Simulation summary

Formula  Method  Nearest surface Ru distance from adsorbate C [Å]  Nearest surface Ru distance from adsorbate N [Å]  C–C bond distance in the adsorbate [Å]  C–O bond distance in the adsorbate [Å]  C–N bond distance in the adsorbate [Å]  r_max(C–H), adsorbate-internal bonds [Å]
CH3NC(C)O_ads on ruthenium (10-11)  rev-vdW-DF2  2.09  2.11  1.50  1.21  1.47  1.11